DFT results

amorphous Ga-Zn oxide (Ga:Zn = 5:1), Ga atom (with a share of the trapped electrons; neighbours O at 1.88, 1.94 and 2.08 Å; nearest metal Ga at 2.38 Å; 4.11 Å from the defect) at interstitial H (charge -1; as a hydroxyl; nearest metals Ga at 2.4 Å, Ga at 2.5 Å, Ga at 2.9 Å, Ga at 3.0 Å and Ga at 3.2 Å); r2SCAN meta-GGA (remark: not checked against measurements; a learned potential made the glass; metals trap two of the electrons; includes a lasting rearrangement of the glass; without the cell's charged background, about 0.2 eV higher per unit of positive charge; with the core hole its sign may differ); initial-state ΔBE(Ga 1s) vs. the Ga mean in the defect-free film: -0.08 eV; initial-state gallium 1s core-electron binding energy minus that of the same atom without the defect: -0.11 eV
amorphous Ga-Zn oxide (Ga:Zn = 2:1), Ga atom (bonded to 4 O; 3.76 Å from the defect) at an O vacancy (charge 0; the missing O was bonded to 2 Ga and 1 Zn; nearest metals Ga at 1.2 Å, Ga at 1.5 Å, Zn at 2.7 Å, Ga at 3.5 Å and Zn at 3.6 Å); r2SCAN meta-GGA (remark: not checked against measurements; a learned potential made the glass; includes a lasting rearrangement of the glass; with the core hole its sign may differ); initial-state ΔBE(Ga 1s) vs. the Ga mean in the defect-free film: -0.25 eV; initial-state gallium 1s core-electron binding energy minus that of the same atom without the defect: 0.10 eV
a-Ga-Zn-O (cation ratio Ga:Zn = 1:1), Ga atom (neighbours O at 1.83, 1.89 and 1.90 Å; H at 1.62 Å; nearest metal Zn at 2.85 Å; 1.62 Å from the defect) at an O vacancy holding one H (charge +1; as H on metal; the missing O was bonded to 2 Ga and 2 Zn; nearest metals Ga at 1.8 Å, Ga at 2.1 Å, Zn at 2.4 Å, Zn at 2.4 Å and Zn at 3.5 Å); r2SCAN meta-GGA (remark: not checked against measurements; a learned potential made the glass; without the cell's charged background, about 0.2 eV higher per unit of positive charge; with the core hole its sign may differ); initial-state ΔBE(Ga 1s) vs. the Ga mean in the defect-free film: 0.40 eV; initial-state gallium 1s core-electron binding energy minus that of the same atom without the defect: 0.29 eV
amorphous In-Ga-Zn oxide (In:Ga:Zn = 1:4:1), Ga atom (bonded to 5 O; 3.96 Å from the defect) at an O vacancy holding two H (charge +2; as one H on metal and a hydroxyl; the missing O was bonded to 1 In, 1 Ga and 1 Zn; nearest metals Ga at 2.0 Å, In at 2.2 Å, Zn at 2.2 Å, Ga at 3.2 Å and Ga at 3.8 Å); r2SCAN meta-GGA (remark: not checked against measurements; a learned potential made the glass; without the cell's charged background, about 0.2 eV higher per unit of positive charge; with the core hole its sign may differ); initial-state ΔBE(Ga 1s) vs. the Ga mean in the defect-free film: -0.40 eV; initial-state gallium 1s core-electron binding energy minus that of the same atom without the defect: 0.12 eV
a-In-Ga-O (cation ratio In:Ga = 1:1), Ga atom (bonded to 5 O; 3.74 Å from the defect) at an O vacancy with one H 3.2 Å away (charge -1; as H on metal; the missing O was bonded to 3 In and 1 Ga; the metals nearest to the vacant site are Ga at 1.7 Å, In at 1.8 Å, In at 2.5 Å, Ga at 3.6 Å and Ga at 3.7 Å); r2SCAN meta-GGA (remark: not checked against measurements; a learned potential made the glass; metals trap two of the electrons, and in HSE06 such forms are almost never as stable as charge +1; without the cell's charged background, about 0.2 eV higher per unit of positive charge; with the core hole its sign may differ); initial-state ΔBE(Ga 1s) vs. the Ga mean in the defect-free film: -0.13 eV; initial-state gallium 1s core-electron binding energy minus that of the same atom without the defect: 0.14 eV
amorphous multicomponent oxide with In, Ga and Zn cations in a mole ratio of 3:2:1, Ga atom (bonded to 5 O; 3.97 Å from the defect) at interstitial H (charge +1; as a hydroxyl; nearest metals Ga at 2.4 Å, In at 2.5 Å, In at 2.8 Å, In at 2.9 Å and In at 3.0 Å); r2SCAN meta-GGA (remark: not checked against measurements; a learned potential made the glass; without the cell's charged background, about 0.2 eV higher per unit of positive charge; with the core hole its sign may differ); initial-state ΔBE(Ga 1s) vs. the Ga mean in the defect-free film: 0.04 eV; initial-state gallium 1s core-electron binding energy minus that of the same atom without the defect: 0.06 eV
a-In-Ga-O (cation ratio In:Ga = 1:2), Ga atom (bonded to 4 O; 2.95 Å from the defect) at an O vacancy (charge 0; the missing O was bonded to 3 In and 1 Ga; nearest metals In at 1.7 Å, Ga at 2.1 Å, In at 2.3 Å, In at 2.4 Å and Ga at 3.0 Å); r2SCAN meta-GGA (remark: not checked against measurements; a learned potential made the glass; with the core hole its sign may differ); initial-state ΔBE(Ga 1s) vs. the Ga mean in the defect-free film: 0.25 eV; initial-state gallium 1s core-electron binding energy minus that of the same atom without the defect: 0.14 eV